Simulation summary

Compound  Space group  System  Functional  Bader charge of W [e]  Magnetic moment of W [μB]  Relaxation volume [Å³]  Shortest W-C distance [Å]
zirconium monocarbide  No. 225  tungsten substitutional on zirconium  r²SCAN  1.80  0  -7.4  2.24